DFT results

Crystal, Space group, Functional, Voigt–Reuss–Hill shear modulus [GPa], Hill Young's modulus E_H [GPa], Elastic stiffness constant C11 [GPa], Elastic stiffness constant C12 [GPa], Elastic stiffness constant C44 [GPa], Hill-averaged Poisson ratio
Au₂Ga, "Fm3̄m, cubic", PET-OMat-S (machine-learned potential), 7.58, 22.15, 100.6, 88.19, 8.68, 0.460